Calculated properties

We ran MACE-MPA-0 (machine-learned potential) on Mg4GeSiO8 [P3m1] and found that its shear modulus (VRH average) is 57.24 GPa, its Young's modulus (Voigt–Reuss–Hill average) is 145.8 GPa, its elastic tensor component C11 is 153.4 GPa, its elastic tensor component C12 is 73.48 GPa, its elastic tensor component C13 is 58.09 GPa and its elastic tensor component C33 is 312.0 GPa.
We ran SevenNet-0 (machine-learned potential) on Ru3Co6Ag5 [P3m1] and found that its shear modulus (VRH average) is 38.41 GPa, its Young's modulus (Voigt–Reuss–Hill average) is 105.8 GPa, its elastic tensor component C11 is 241.6 GPa, its elastic tensor component C12 is 147.2 GPa, its elastic tensor component C13 is 77.32 GPa and its elastic tensor component C33 is 226.0 GPa.
We ran SevenNet-0 (machine-learned potential) on orthorhombic PtSi [Pnma] and found that its shear modulus (VRH average) is 28.05 GPa and its Young's modulus (Voigt–Reuss–Hill average) is 79.19 GPa.
When BaPbZr2O6 [#25] is calculated with PBEsol, the shear modulus (VRH average) is 72.08 GPa, the Young's modulus (Voigt–Reuss–Hill average) is 185.4 GPa, the Poisson's ratio (Hill) is 0.286, the longitudinal acoustic velocity (polycrystalline average) is 5.830 km/s and the transverse acoustic velocity vT in polycrystalline form is 3.191 km/s.
We ran MACE-MPA-0 (machine-learned potential) on CuSbS2O8 [#6] and found that its shear modulus (VRH average) is 19.11 GPa, its Young's modulus (Voigt–Reuss–Hill average) is 48.12 GPa, its Poisson's ratio (Hill) is 0.259, its longitudinal acoustic velocity (polycrystalline average) is 3.977 km/s, its transverse acoustic velocity vT in polycrystalline form is 2.267 km/s and its Debye temperature ΘD from the average sound velocity is 310.9 K.
When ordered Sn0.2Si0.8C [#160] is calculated with PET-OMAD-S (machine-learned potential), the shear modulus (VRH average) is 143.8 GPa, the Young's modulus (Voigt–Reuss–Hill average) is 344.7 GPa, the elastic tensor component C11 is 398.5 GPa, the elastic tensor component C12 is 104.1 GPa, the elastic tensor component C13 is 58.86 GPa and the elastic tensor component C33 is 476.0 GPa.
When zinc-blende gallium(III) phosphide [#216] is calculated with PBEsol, the shear modulus (VRH average) is 50.29 GPa, the Young's modulus (Voigt–Reuss–Hill average) is 126.5 GPa, the elastic tensor component C11 is 133.7 GPa, the elastic tensor component C12 is 63.54 GPa and the elastic tensor component C44 is 64.01 GPa. When GaP (F-43m) is measured, the shear modulus is 58 GPa (zincblende, isotropic polycrystal average), the Young's modulus is 142.9 GPa (zincblende, isotropic polycrystal average), the C11 is 141.2 GPa (cubic ZnS structure), the C12 is 62.03 GPa and the C44 is 71.43 GPa.
We ran MACE-MPA-0 (machine-learned potential) on Ti3CuAl2 [P2/m] and found that its shear modulus (VRH average) is 55.70 GPa and its Young's modulus (Voigt–Reuss–Hill average) is 144.3 GPa.
We ran SevenNet-0 (machine-learned potential) on Cs2PNO6 [Pm] and found that its shear modulus (VRH average) is 4.40 GPa and its Young's modulus (Voigt–Reuss–Hill average) is 11.95 GPa.
We ran PBEsol on ordered AlSb0.75P0.25 [#215] and found that its shear modulus (VRH average) is 31.82 GPa, its Young's modulus (Voigt–Reuss–Hill average) is 81.14 GPa, its elastic tensor component C11 is 89.66 GPa, its elastic tensor component C12 is 45.32 GPa and its elastic tensor component C44 is 40.54 GPa.
We ran SevenNet-0 (machine-learned potential) on Sc4CdPb [#187] and found that its shear modulus (VRH average) is 10.20 GPa, its Young's modulus (Voigt–Reuss–Hill average) is 29.00 GPa, its elastic tensor component C11 is 81.67 GPa, its elastic tensor component C12 is 68.74 GPa, its elastic tensor component C13 is 40.53 GPa and its elastic tensor component C33 is 93.00 GPa.
When Al4NP3 [#160] is calculated with PET-MAD-S 1.6 (machine-learned potential), the shear modulus (VRH average) is 51.43 GPa, the Young's modulus (Voigt–Reuss–Hill average) is 131.1 GPa, the elastic tensor component C11 is 158.7 GPa, the elastic tensor component C12 is 68.52 GPa, the elastic tensor component C13 is 49.26 GPa and the elastic tensor component C33 is 223.2 GPa.